{"compound": "Ca2O(OH)2", "space_group": "P-3m1, #164", "method": "r2SCAN+rVV10", "monolayer thickness excluding van der Waals radii [Å]": 6.98, "lattice strain on going from bulk to free-standing monolayer [%]": 0.4, "interlayer spacing in the crystal [Å]": 7.88, "closest atomic contact between neighboring layers [Å]": 2.18}